a-InGaZnO₄ (cooling rate 3 K/ps), Ga atom (bonded to 4 O; 3.21 Å from the defect) at interstitial H (charge -1; as H on metal; nearest metals Ga at 1.7 Å, Zn at 1.9 Å, Ga at 2.4 Å, Ga at 2.6 Å and Ga at 3.2 Å) by HSE06 on r²SCAN geometries (remark: such values missed their lab check; a learned potential made the glass; usually not the lowest form at this charge) → NQCC C_Q for Ga-71 18.8 MHz
Te + Bi system (two neutral atoms in free space), lowest electronic state found, classical scattering, repulsive part of the potential, vs. center-of-mass energy by scalar-relativistic PBE0 (remark: not checked against measurements) → momentum-transport cross section for collisions at 100 eV 6.24 Å², momentum-transport cross section for collisions at 300 eV 4.08 Å², momentum-transport cross section for collisions at 1000 eV 2.37 Å², momentum-transport cross section for collisions at 3000 eV 1.32 Å²
surface reaction HfHNCl_ads → HfNCl_ads + H_ads on HfN(100), Hf/N termination by harmonic transition-state theory on optB88-vdW//rev-vdW-DF2 (remark: the same calculation in rev-vdW-DF2 missed its lab check on barriers; the program warned about an electronic state) → log10(k_1/s⁻¹), forward step, T = 200 °C 2.3, log10(k_1/s⁻¹), forward step, T = 300 °C 4.3, log10(k_1/s⁻¹), forward step, T = 400 °C 5.7, log10 of the reverse rate coefficient in s⁻¹ per surface site at 300 °C, for unit coverages of the reacting species 8.9
La-doped wurtzite Al₀.₆₇Sc₀.₃₃N with La on 8.33% of cation sites, film orientation (0001), 0% biaxial strain, Al₂₈Sc₁₆La₄N₄₈ simulation cell, one quasi-random structure by DFT (LDA) (remark: the same calculation in HSE06 missed its lab check) → calculated bandgap energy (counting any defect levels) 2.55 eV
C at the Σ9 (221)[11̄0] symmetric tilt grain boundary in bcc Mo, interstitial, 1.12 solute atoms/nm² by LAK + Landauer transport (remark: the same calculation in r2SCAN missed its lab check on pure metals' clean boundaries; may not be converged) → solute-induced increase in specific grain boundary resistance -0.018 fΩ m², Sharvin-corrected specific resistance 0.927 fΩ m², average electron reflection coefficient 51.6 %, area-normalised Landauer conductance, G/A 0.5570 ×10¹⁵ S/m²
H atom transfer from adsorbed CH₂OH to the Si-terminated NiSi₂(111) surface, leaving CHOH* by harmonic transition-state theory on r²SCAN+rVV10//rev-vdW-DF2 (remark: the same calculation in rev-vdW-DF2 missed its lab check on barriers) → log10(k_1/s⁻¹), forward step, T = 200 °C -2.6, log10(k_1/s⁻¹), forward step, T = 300 °C 0.0, log10(k_1/s⁻¹), forward step, T = 400 °C 1.9, log10 of the reverse rate coefficient in s⁻¹ per surface site at 300 °C, for unit coverages of the reacting species 6.8
amorphous SiO2 with 4.1 OH per nm², etch step (*O)3SiF + CHF3(g) → (*O)2SiF2 + *OCHF2 (CHF3 breaking the Si-O back bond), at the Si that starts bonded to F at 1.58, O at 1.60, O at 1.61 and O at 1.63 Å, whose 1.63 Å bond breaks, 1.45 nm² cell by r²SCAN+rVV10 (remark: one patch of a glass that a learned potential made; one site of one small amorphous model; the reference surface relaxed to a lower form; the surface is metastable, as it has a lower form) → highest occupied orbital energy of the initial slab on the absolute vacuum scale -8.31 eV, slab LUMO energy vs. vacuum before the reaction step -2.10 eV, dipole change Δμ per cell along the outward surface normal (adsorbed-product state minus starting surface) 0.00 e Å
gaseous MgH(NMe2), name: (dimethylamido)hydridomagnesium by PBE0-D3(BJ)//ωB97X-D3(BJ) (remark: not checked against measurements) → ionization energy without geometry relaxation 7.39 eV, adiabatic ionization energy 7.14 eV, AEA 0.41 eV, vertical detachment energy of the anion 0.94 eV
excess Mo atom in non-crystalline HfAl₂O₅, charge state +1, E_F at midgap, averaged over the lowest-energy site of each cell by PBEsol on r²SCAN geometries (remark: not checked against measurements; a learned potential made the glass; charge or spin leaves the guest in some cells; the glass settled further in some cells) → incorporation energy with respect to bulk Mo 4.17 eV, insertion energy relative to an isolated Mo atom -2.95 eV
gaseous Zn(MeCp)⁺, singlet, cation of: (methylcyclopentadienyl)zinc by ωB97X-D3(BJ) → minimum Zn–C distance between central atom and ligand 2.134 Å, longest center-to-ligand Zn–C distance 2.155 Å
wet-etch step in which HF in water breaks the Si-Ge bond of the SiGe cluster model Si(SiH₃)₂(OH)-GeH₃, 3 extra explicit H2O, [etchant] = 1 M, associative pathway by r²SCAN-D4/SMD//B3LYP-D4 (remark: this method missed its lab check) → reactant-complex free energy at 25 °C, referenced to the free reactants 16.6 kJ mol⁻¹, relative Gibbs free energy of TS1 (Si-F bond forming and 2 H transfers, 25 °C, separated reactants set to zero) 49.7 kJ mol⁻¹, G_rel of the 1st intermediate (adduct, T = 25 °C, referenced to separated reactants) 47.9 kJ mol⁻¹, Gibbs free energy of TS2 (Si–Ge bond cleavage) relative to the separated reactants at 25 °C 74.2 kJ mol⁻¹, ΔG(separated reactants → Int2) at 25 °C, with the bond cleaved and a new substituent on the central atom 56.2 kJ mol⁻¹, Gibbs free energy change from the separated reactants to the product complex at 25 °C -59.6 kJ mol⁻¹
bare W(110) surface, tetrakis(dimethylamido)hafnium adsorbed on a full inhibitor layer of butanal (bound by butanal → C4H7O* + ½ H2; 4.0 per nm²), 1.48 nm² supercell, gas pressure 10 Pa by transition-state theory on rev-vdW-DF2//r²SCAN+rVV10 (remark: not checked against measurements; with estimated vibrations) → log10(equilibrium coverage) of the molecularly adsorbed species at 250 °C, as a fraction of sites and with reactions neglected -10.6